Simulation summary

Formula	Space group	Method	Remark	Result
Co$_{6}$PtNi	P$\bar{6}$m2	r2SCAN	-	density of states N(E) averaged over approximately E$_{F}$ ± 0.2 eV 0.557 states/eV per atom; spin polarization around the Fermi energy -51.94 %; largest on-site spin moment 1.924 Bohr magnetons
Mn$_{2}$NiNbO$_{6}$	R3	MACE-MPA-0 (machine-learned potential)	not the ground state	V/N 11.4 Å³/atom